DFT results

| Formula | Space group | Case | Functional | Remark | Result |
|---|---|---|---|---|---|
| low quartz (SiO2) | - | B-C pair (B_{Si}–C_{Si}), charge 0, C1 symmetry, local vibrational mode: the 4th highest of 6 | r²SCAN | may lie within the host's longitudinal optical band | mode kinetic energy fraction on the defect C 0.47; KE(O)/KE(mode) for O at 1.34 Å from defect C (higher ratio of 2 such atoms) 0.14; mode kinetic energy fraction on O at 1.34 Å from the defect C atom (lower value of 2 such neighbors) 0.08; angle between the c axis and the displacement of the defect C atom 74 deg |
| monoclinic HfO2 | P2_1/c | Sn-N pair (Sn_{Hf}–N_{i}), charge 0, at a 3-fold site of O, C1 symmetry, local vibrational mode: the only one, mainly a stretch of O-N | r²SCAN | - | mode kinetic energy fraction on the defect N 0.50; modal KE fraction (O neighbour, 1.33 Å from defect N) 0.50 |
| 4H-SiC | P63mc | vacancy of Si next to interstitial H, 4H polytype, charge -3, Cs symmetry, local vibrational mode: the 2nd highest of 3 found about its light atoms, a bend or wag of H across its bond to C | r²SCAN | further local modes may be missing | mode kinetic energy fraction on the defect H 0.66; kinetic energy fraction of the mode localized on a C neighbor at 1.10 Å from the defect H 0.22; angle between the c axis and the displacement of the defect H atom 21 deg |
| InGaZnO4 | P2/m | N on O's site, Ga and Zn ordered in rows, charge -1, Cs symmetry, local vibrational mode: the 2nd highest of 2 | r²SCAN | may lie within the host's longitudinal optical band | mode kinetic energy fraction on the defect N 0.31; mode kinetic energy fraction on the larger contributor of 2 nearby O atoms 0.18; modal KE fraction (nearby O, lower value of 2) 0.17 |
| wurtzite GaN | P6_3mc | Fe-H pair (Fe_{Ga}–H_{i}), charge +1, C3v symmetry, local vibrational mode: the 2nd highest of 3, a bend or wag of H across its bond to N, 2-fold degenerate | r²SCAN | - | mode kinetic energy fraction on the defect H 0.67; modal KE fraction (N neighbour, 1.02 Å from defect H) 0.23 |
| alpha-Al2O3 | R-3c | Mg-H pair (Mg_{Al}–H_{i}), charge +2, C1 symmetry, local vibrational mode: the 3rd highest of 3, a bend or wag of H across its bond to O | r²SCAN | - | mode kinetic energy fraction on the defect H 0.91; modal KE fraction (O neighbour, 1.00 Å from defect H) 0.05; angle between the c axis and the displacement of the defect H atom 81 deg |
| diamond cubic Si | Fd-3m | Pt on Si's site next to interstitial O, charge -1, Cs symmetry, local vibrational mode: the highest of 2, an asymmetric Si-O-Si stretch | r²SCAN | - | mode kinetic energy fraction on the defect O 0.81; kinetic energy fraction of the mode localized on a Si neighbor at 1.61 Å from the defect O 0.11; kinetic energy fraction of the mode localized on a Si neighbor at 1.62 Å from the defect O 0.08; displacement angle θ relative to ⟨111⟩ (defect O) 1 deg |
| m-ZrO2 | - | Al-C pair (Al_{Zr}–C_{O}), charge +3, at a 3-fold site of O, C1 symmetry, local vibrational mode: the 2nd highest of 3, mainly a stretch of O-C | r²SCAN | - | mode kinetic energy fraction on the defect C 0.67; modal KE fraction (O neighbour, 1.31 Å from defect C) 0.30 |